DFT (LDA) predicts that Cd₃In₂GaP₃Se₃ (space group Cm) (remark: doubtful: it includes the strain energy of another functional's geometry) has an energy of formation of -0.4 eV per atom.
DFT-PBEsol predicts that Ti₆AuAs₂ (space group P6̄2m) has an energy of formation of -0.7 eV per atom.
r2SCAN+D3(BJ) gives SrMgZn₂ (space group R3m) an energy of formation of -0.1 eV per atom.
DFT (r2SCAN) predicts that Ba2SrNa (space group F-43m) has an energy of formation of 0.1 eV per atom.
hybrid DFT (HSE06) gives La2AgSi (space group Fm-3m) (remark: doubtful: it includes the strain energy of another functional's geometry) an energy of formation of -0.5 eV per atom.
PBEsol+D3(BJ) gives In₃AlSb₃As (space group Cm) (remark: doubtful: it includes the strain energy of another functional's geometry) an energy of formation of 0.0 eV per atom.
RPA@r2SCAN gives MgVN₂ (space group R3̄m) an energy of formation of -1.0 eV per atom.
SevenNet-l3i5 (machine-learned potential) gives Pt₄BP (space group P4/mmm) an energy of formation of -0.2 eV per atom.